KCeF$_{5}$ (No. 71)
functional: r2SCAN
E$_{CB2}$ − E$_{CB1}$: 0.16 eV
valence-band hole effective mass: 4.3 mₑ
hole density-of-states effective mass: 15 mₑ
effective density of states in the valence band at 300 K: 1.4e+21 cm^-3
energy separation ΔE to the next valence band: 0.00 eV

LiCaNpO$_{5}$ (No. 15)
functional: r2SCAN
E$_{CB2}$ − E$_{CB1}$: 0.00 eV
valence-band hole effective mass: 2.5 mₑ
hole density-of-states effective mass: 2.6 mₑ
effective density of states in the valence band at 300 K: 1e+20 cm^-3
energy separation ΔE to the next valence band: 0.20 eV

barium cerium(IV) phosphate (No. 5)
functional: r2SCAN
E$_{CB2}$ − E$_{CB1}$: 0.05 eV
valence-band hole effective mass: 4.0 mₑ
hole density-of-states effective mass: 5.4 mₑ
effective density of states in the valence band at 300 K: 3.2e+20 cm^-3
energy separation ΔE to the next valence band: 0.06 eV

LaAl(PO$_{4}$)$_{2}$ (No. 147)
functional: r2SCAN
E$_{CB2}$ − E$_{CB1}$: 0.02 eV
valence-band hole effective mass: 3.1 mₑ
hole density-of-states effective mass: 6.5 mₑ
effective density of states in the valence band at 300 K: 4.2e+20 cm^-3
energy separation ΔE to the next valence band: 0.00 eV

K$_{2}$Ce(NO$_{3}$)$_{6}$ (No. 14)
functional: r2SCAN
E$_{CB2}$ − E$_{CB1}$: 0.00 eV
hole density-of-states effective mass: 24 mₑ
effective density of states in the valence band at 300 K: 2.9e+21 cm^-3
energy separation ΔE to the next valence band: 0.00 eV

UO$_{2}$Br$_{2}$·3H$_{2}$O (No. 14)
functional: r2SCAN+rVV10
E$_{CB2}$ − E$_{CB1}$: 0.00 eV
valence-band hole effective mass: 42 mₑ
hole density-of-states effective mass: 20 mₑ
effective density of states in the valence band at 300 K: 2.3e+21 cm^-3
energy separation ΔE to the next valence band: 0.00 eV

Li$_{2}$SrCeF$_{8}$ (No. 82)
functional: r2SCAN
E$_{CB2}$ − E$_{CB1}$: 0.04 eV
valence-band hole effective mass: 21 mₑ
hole density-of-states effective mass: 31 mₑ
effective density of states in the valence band at 300 K: 4.3e+21 cm^-3
energy separation ΔE to the next valence band: 0.00 eV